When the (010) facet of PbTiO3 [C2/m] (5.7 Å film) is calculated with r²SCAN+rVV10, the E_vac − E_VBM is 5.4 eV. When PbTiO3 (P4mm) is measured, the ionisation energy is 6.9 eV (valence band maximum relative to vacuum).

We ran PET-MAD-S 1.6+D3(BJ) (machine-learned potential) on a Te dopant on a Sb site (next to 4 Al) in ordered Ga0.25Al0.75Sb [Amm2] (1 in 16) and found that its ΔE_sub is -0.3 eV.

We ran HSE06 hybrid DFT on the (100) facet of Cs2SnBrI3 [Immm] (5.8 Å film) (remark: doubtful: the k-mesh, or the interpolation on it, may be too coarse) and found that its surface energy γ is 0.1 J/m2.

When the (010) facet of Ir2S3 [Pbcn] (12.0 Å film) is calculated with DFT (PBEsol), the surface energy γ is 1.5 J/m2.

When a neutral O vacancy (next to 2 Fe and 1 Sc) in ScBiFe2O6 [Amm2] (30-atom cell) is calculated with r²SCAN+rVV10 (remark: not the ground state), the total spin magnetic moment of the cell is 28 μ_B and the maximum site-projected spin moment is 3.821 μ_B.

We ran r2SCAN meta-GGA on Pb substituting for Sc in thortveitite-type Sc2Ge2O7 [C2/m] (25% Pb) and found that its a-axis length is 6.767 Å, its lattice parameter b is 8.723 Å, its length of lattice vector c is 4.914 Å, its average nearest-neighbor distance at the 6-coordinate dopant site is 2.345 Å and its relative change in volume per atom is 3.381 %.

When Mg3Y3Pd2Au [P-62m] is calculated with DFT (PBEsol), the incompressibility is 78 GPa.

When BaAu2GaGe [Cmme] is calculated with r2SCAN meta-GGA, the a-axis length is 6.534 Å, the lattice parameter b is 6.553 Å and the length of lattice vector c is 10.60 Å.

We ran HSE06 hybrid DFT on a neutral Li interstitial in GeSi4C5 [C2] (40-atom cell, from the pure elements) (remark: doubtful: it includes the strain energy of another functional's geometry) and found that its defect formation enthalpy ΔHf is 2.4 eV.

We ran DFT-LDA on a Sn dopant on a Si site in Ti2CSi MAX phase (1 in 8) and found that its N(E) within ~0.4 eV of EF is 0.386 states/eV per atom.

When the (100) facet of FeIr2Rh [I4/mmm] (5.7 Å film) is calculated with DFT (PBEsol), the N(E) within ~0.2 eV of EF is 1.442 states/eV per atom, the spin polarisation near the Fermi level is -7.29 % and the maximum site-projected spin moment is 2.935 μ_B.

When InGa2As3 [Pmm2] is calculated with r2SCAN meta-GGA, the a-axis length is 4.104 Å, the lattice parameter b is 12.34 Å and the length of lattice vector c is 5.820 Å.

We ran r2SCAN meta-GGA on a C dopant on a N site in Zr4PN2 [Cmcm] (1 in 8) and found that its N(E) within ~0.4 eV of EF is 0.425 states/eV per atom.

When BaMnFeP2 [I-4m2] is calculated with r2SCAN meta-GGA, the N(E) within ~0.2 eV of EF is 0.607 states/eV per atom, the spin polarisation near the Fermi level is 11.92 % and the maximum site-projected spin moment is 3.222 μ_B.

When Pt5Ag [Cmmm] is calculated with HSE06 hybrid DFT (remark: doubtful: it includes the strain energy of another functional's geometry), the ΔHf is 0.0 eV atom⁻¹.

When AgSeSTaO7 [Ama2] is calculated with r²SCAN-L (remark: doubtful: it includes the strain energy of another functional's geometry), the alloy formation enthalpy from the Cmcm parent compounds AgSe2TaO7 and AgS2TaO7 is 2.686 meV/atom.

When a neutral Ag vacancy defect (next to 9 Ag and 3 Cu) in Ag3Cu2 [R-3m] (35-atom cell, Ag-rich) is calculated with vdW-DF3-opt2 (remark: doubtful: it includes the strain energy of another functional's geometry), the defect formation enthalpy ΔHf is 0.9 eV.

We ran r2SCAN meta-GGA on Co substituting for Si (site 2 of 2) in YSi3 [I4/mmm] (1 in 24) and found that its N(E) within ~0.4 eV of EF is 0.342 states/eV per atom.

When the (11-20) facet of BaGeOsO6 [P312] (7.7 Å film) is calculated with r2SCAN meta-GGA, the surface energy γ is 0.5 J/m2.

When a neutral Sc-on-Pt antisite in Sc4IrPt2Zn [R-3m] (32-atom cell, from the pure elements) is calculated with HSE06 hybrid DFT (remark: doubtful: it includes the strain energy of another functional's geometry), the defect formation enthalpy ΔHf is 3.6 eV.

When a (11-20) slab of AgInSe2 (about 9 Å thick (on the ordered crystal's own axes)) is calculated with DFT (PBEsol), the CBM depth below vacuum is 4.8 eV.

When a Ti dopant on a Zr site in ZrTa2Si2 [P4/mbm] (1 in 6) is calculated with HSE06 hybrid DFT, the N(E) within ~0.4 eV of EF is 0.227 states/eV per atom.

We ran PBEsol+DMFT on a neutral Pt vacancy defect (next to 4 Ni, 6 Pt and 2 Si) in Pt5Ni2Si [Pbam] (32-atom cell) and found that its highest long-lived on-site d-electron moment in the paramagnetic (PM) phase is 0.494 μ_B and its max. d-shell μ_inst is 1.065 μ_B.

We ran r2SCAN meta-GGA on the (110) facet of Rh3NiGa2 [P4/mmm] (6.3 Å film) and found that its magnetic moment is 0.3 μB/atom.

We ran HSE06 hybrid DFT on C substituting for N in La2NiN2 [I4/mmm] (1 in 10) and found that its ΔE_sub is 3.2 eV.

We ran PET-OMAD-S (machine-learned potential) on Ta3Mo3C4N2 [P2] and found that its incompressibility is 319 GPa.

We ran rMS-RPBEl on a Pb dopant on a Sn site in Ti3Sn [Pm-3m] (1 in 8) (remark: doubtful: it includes the strain energy of another functional's geometry) and found that its ΔE_sub is 0.9 eV.

When the (101) facet of Cu4As [I4/m] (9.3 Å film) is calculated with PET-OMat-S (machine-learned potential), the surface energy γ is 1.1 J/m2.

When Mn4AlC2As [P-6m2] is calculated with MACE-MPA-0 (machine-learned potential), the lowest zone-center optical phonon frequency (negative if imaginary) is 58.71 1/cm.

When Zr substituting for Y in Mg5La2Y [C2/m] (1 in 4) is calculated with DFT (PBEsol), the ΔE_sub is 0.7 eV.

When the (100) facet of Zr2PdAl2 [P4/mbm] (12.9 Å film) is calculated with DFT (PBEsol), the surface energy γ is 2.0 J/m2.

We ran r²SCAN+rVV10 on the (11-20) facet of Ca2AsI [R-3m] (4.3 Å film) and found that its E_vac − E_VBM is 4.1 eV.